First-principles data

According to HSE, In2AlPSb2 (Cm, monoclinic) has a minimum first-shell distance around Sb of 2.671 Å and a maximum distance from Sb to its first-shell neighbors of 2.829 Å.
According to GGA-PBEsol, Al4N2PSb (Pm, monoclinic) has a minimum first-shell distance around Sb of 2.580 Å and a maximum distance from Sb to its first-shell neighbors of 2.641 Å.